Simulation summary

At the optB88-vdW//rev-vdW-DF2 level, the NH3 + O → NH2 + OH reaction with all species adsorbed on Ru(10-11) (remark: the same calculation in rev-vdW-DF2 missed its lab check) shows an activation barrier from reactants adsorbed at infinite separation of 0.94 eV.
At the rev-vdW-DF2 level, the reaction MoO2F2* + H* → MoO2F* + HF* on Mo(110) precovered with 10.7 H per nm² (1.12 nm² cell) (remark: this method missed its lab check on clean surfaces' barriers; the barrier may be too high, as the path starts above the reactants' lowest state; only an estimate, as no saddle converged) shows an activation barrier from reactants adsorbed at infinite separation of 1.93 eV.